Calculated properties

Task: estimate the HISS result for yttrium tungsten nitride (YWN3) (Pmc2_1).
Answer: calculated smallest direct gap 3.535 eV

Task: estimate the HSE06 result for CsRbHOCl (P1) (+1.5% biaxial strain in the (001) plane, other dimensions held) (remark: doubtful: the cell may not be fully relaxed; without LO-TO splitting).
Answer: highest zone-center phonon frequency 3851 cm⁻¹

Task: estimate the LAK result for indium gallium phosphide (InGa5P6) (P31m) (on the lattice of InGa5As6).
Answer: calculated smallest direct gap 1.557 eV

Task: estimate the MGGAC result for Cd4S2SeTe (Cm).
Answer: mean electron effective mass 0.18 electron masses